| Compound | Case | Theory | Remark | Result |
|---|---|---|---|---|
| amorphous InGaZnO4 quenched at 3 K/ps | O atom (bonded to 2 In and 1 Zn; 2.70 Å from the defect) at an O vacancy holding one H (charge -1; as H on metal; the missing O was bonded to 2 In and 1 Ga; nearest metals Ga at 1.7 Å, In at 1.8 Å, In at 2.2 Å, Ga at 3.3 Å and Zn at 3.5 Å) | DFT (r2SCAN) | such values missed their lab check; a learned potential made the glass; it may ionize in a larger cell; metals trap two of the electrons, and in HSE06 such forms are almost never as stable as charge +1; the sign means little, as η is near 1 | nuclear quadrupole coupling constant C_Q of ¹⁷O -3.52 MHz; asymmetry parameter η of the electric field gradient tensor 0.91 |
| (101) surface of α-cristobalite SiO2 with a single-silanol density of 4.9 nm⁻² | C atom (in C8H19MoN2; bonded to N and 3 C; one of 2 alike) of the adsorbed product of the step O-Mo(NtBu)2(NMe2)* → O-MoH(NtBu)2* + MeN=CH2 (earlier: Mo(NtBu)2(NMe2)2 binds at O-H and loses NMe2 as HNMe2), coverage 0.61 per nm² | PBEsol ΔSCF on r²SCAN+rVV10 geometries | not checked against measurements; the product may have lower forms | core-level C 1s binding-energy shift (relative to C bonded to N and 3 C in gaseous Mo(NtBu)2(NMe2)2) 0.15 eV |